Calculated properties

1. α-quartz SiO2(0001) with 9.7 geminal silanols per nm², Al atom (in C6H20AlN3; bonded to 3 N, and to O of the surface) of reacted Al(NMe2)3 (turned into C6H20AlN3 (with H2 from the slab, on O)), coverage 0.70 per nm²: r²SCAN ΔSCF on r²SCAN+rVV10 geometries (remark: not checked against measurements; other products may be lower) core-level Al 2p3/2 binding-energy shift (relative to Al bonded to 3 N in gaseous Al(NMe2)3) 1.53 eV, initial-state part of the Al 2p3/2 shift (relative to Al bonded to 3 N in gaseous Al(NMe2)3) 2.06 eV, final-state (screening) part of the Al 2p3/2 shift (relative to Al bonded to 3 N in gaseous Al(NMe2)3) -0.53 eV
2. a bilayer of GaSe-type GaInS2 (S-Ga-In-S from the bottom) on PtSe2 in AbC AbbA stacking, sites lettered from the bottom, anions in capitals, strained to a common lattice: rev-vdW-DF2 (remark: not checked against measurements) electrostatic potential difference (vacuum above minus vacuum below) -225.3 mV, interlayer shear mode frequency in the rigid-layer approximation 18.6 cm⁻¹, out-of-plane rigid-layer mode frequency 24.0 cm⁻¹
3. CHCHCC(ads) → C2H2(ads) + C2(ads) on Ni2Al3(10-11) with Al termination: RPBE//rev-vdW-DF2 (remark: not checked against measurements) ΔE_r (each adsorbed species calculated separately) 0.45 eV
4. amorphous In-Ga-Zn oxide (In:Ga:Zn = 1:2:1), Ga atom (bonded to 5 O; 3.90 Å from the defect) at an O vacancy holding one H (charge +1; as H on metal; the missing O was bonded to 1 In and 2 Zn; nearest metals Zn at 1.9 Å, In at 1.9 Å, Zn at 1.9 Å, Ga at 3.5 Å and Ga at 3.7 Å): HSE06 on r²SCAN geometries (remark: such values missed their lab check; a learned potential made the glass; includes a lasting rearrangement of the glass) NQCC C_Q for Ga-71 -11.9 MHz